First-principles data

formula; symmetry; method; result
Ga₄GeSe₇; #7; r2SCAN+rVV10; "hole effective mass along [010] 1.3 mₑ; hole effective mass at 15 degrees from the crystallographic a direction 3.2 mₑ; hole effective mass at 15° from the normal to the ab plane 5.0 mₑ"
AgB₃O₅; #33; r²SCAN; "c-axis hole effective mass 5.9 mₑ; hole effective mass along [010] 10 mₑ"
DyVO4; I41/a; r²SCAN; "m_h* (ab plane) 2.2 mₑ; c-axis hole effective mass 9.7 mₑ"
C22H18CoN2O10; P-1; r2SCAN+rVV10; "[011̄] hole mass 1.6 mₑ; hole effective mass at 8 degrees from the crystallographic a direction 24 mₑ"
C7H7ClN2S; P-1; r2SCAN+rVV10; "effective mass of holes at an angle of 10° to [101] 8.0 mₑ; effective mass of holes at an angle of 25° to [110] 9.7 mₑ; effective mass of holes at an angle of 21° to [11̄1̄] 13 mₑ"
FeBr2; C2/m; r2SCAN+U+rVV10; "a-axis hole effective mass 1.7 mₑ; hole effective mass along [010] 4.5 mₑ; c-axis hole effective mass 45 mₑ"
NaAc(SO4)2; P-1; r²SCAN; "hole effective mass m_h* at 4° from [010] 3.1 mₑ; effective mass of holes at an angle of 15° to [101] 8.1 mₑ; effective mass of holes at an angle of 11° to [101̄] 36 mₑ"
Y2PoO2; I4/mmm; r²SCAN; "m_h* (ab plane) 0.25 mₑ; c-axis hole effective mass 8.3 mₑ"
K₄TlI₅; #87; r2SCAN+rVV10; "m_h* (ab plane) 14 mₑ; c-axis hole effective mass 0.32 mₑ"
CaAg₂CuF₆; #14; r²SCAN; "hole effective mass at 6° from the normal to the ab plane 7.0 mₑ; hole effective mass at 6 degrees from the crystallographic a direction 23 mₑ; hole effective mass along [010] 32 mₑ"
CaO2; Pna21; r²SCAN; "c-axis hole effective mass 2.6 mₑ; hole effective mass along [010] 7.1 mₑ; a-axis hole effective mass 13 mₑ"
Cs₂KNpCl₆; #166; r2SCAN+rVV10; c-axis hole effective mass 29 mₑ
CsMgNpTe₃; #63; r2SCAN+rVV10; "a-axis hole effective mass 0.25 mₑ; hole effective mass along [010] 7.1 mₑ; c-axis hole effective mass 28 mₑ"
YBiO2S; P3m1; r²SCAN; "m_h* (ab plane) 1.5 mₑ; c-axis hole effective mass 0.35 mₑ"
Fr2NbBr5Cl; I4mm; r2SCAN+rVV10; "m_h* (ab plane) 16 mₑ; c-axis hole effective mass 13 mₑ"
SrSiO3; R-3c; r²SCAN; "m_h* (ab plane) 14 mₑ; c-axis hole effective mass 15 mₑ"
FrNiP₃O₉; #155; r2SCAN+U; "m_h* (ab plane) 17 mₑ; c-axis hole effective mass 13 mₑ"
C₁₆H₁₄S₄; #14; r2SCAN+rVV10; "hole effective mass at 3 degrees from the crystallographic a direction 2.8 mₑ; hole effective mass along [010] 8.0 mₑ; hole effective mass at 3° from the normal to the ab plane 18 mₑ"
AgNbBr₆; #148; r2SCAN+rVV10; "m_h* (ab plane) 1.8 mₑ; c-axis hole effective mass 2.4 mₑ"
CaTiTeO₆; #149; r²SCAN; "m_h* (ab plane) 8.5 mₑ; c-axis hole effective mass 4.5 mₑ"
CrH₂C₄PO₄; #64; r2SCAN+rVV10; "a-axis hole effective mass 4.5 mₑ; c-axis hole effective mass 6.8 mₑ"
K₃Tl₃PbO₈; #166; r²SCAN; "m_h* (ab plane) 2.1 mₑ; c-axis hole effective mass 7.9 mₑ"
MgV6O5F19; P1; r2SCAN+U+rVV10; "hole effective mass m_h* at 3° from [010] 4.7 mₑ; hole effective mass at 3 degrees from the crystallographic a direction 24 mₑ"
Tl₃PbCu₂F₉; #12; r²SCAN; "effective mass of holes at an angle of 17° to [101̄] 5.3 mₑ; hole effective mass along [010] 7.0 mₑ; effective mass of holes at an angle of 19° to [101] 16 mₑ"